Co at a Ni site of the [1̄11] Σ7 (321) symmetric tilt grain boundary in NiAl with the CsCl structure, solute on the Ni site 0.5 Å away from the interface plane, boundary area of 0.92 nm² per solute atom
functional: DFT (r2SCAN)
remark: not checked against measurements
solute segregation energy, referenced to a substitutional site in bulk NiAl (negative values favour segregation): 0.08 eV